Computed values

According to PBEsol, the Ti2WGe6(001) surface (C222, No. 21) (slab thickness = 6.7 Å) has a density of states within about 0.2 eV of the Fermi energy of 0.921 states/eV per atom.
According to PBEsol, the γ-TiCu(001) surface (P4/nmm, No. 129) (slab thickness = 17.5 Å) has a density of states within about 0.2 eV of the Fermi energy of 0.943 states/eV per atom.
At the BLYP level, the (110) facet of lithium (Li) (Im-3m, No. 229) (slab thickness = 12.1 Å) shows a density of states within about 0.2 eV of the Fermi energy of 0.516 states/eV per atom.
According to r2SCAN, the NiAg2Al3(110) surface (P4/mmm, No. 123) (slab thickness = 6.3 Å) has a density of states within about 0.2 eV of the Fermi energy of 0.311 states/eV per atom.
At the PBE level, the LiAuAsCl(010) surface (Pmmn, No. 59) (slab thickness = 9.5 Å) shows a density of states within about 0.2 eV of the Fermi energy of 0.155 states/eV per atom.
According to r2SCAN, the (001) surface of rutile VO2 (P42/mnm) (5.6 Å film) has a density of states within about 0.2 eV of the Fermi energy of 0.365 states/eV per atom, a spin polarisation of the electronic states near the Fermi level of 100 % and a largest local magnetic moment (spin contribution) of 1.084 Bohr magnetons.
At the PW91 level, the Zr4CN(010) surface (Cmmm, No. 65) (slab thickness = 15.3 Å) shows a density of states within about 0.2 eV of the Fermi energy of 0.683 states/eV per atom.
At the PBEsol level, rutile-type tungsten dioxide shows a density of states within about 0.2 eV of the Fermi energy of 0.252 states/eV per atom.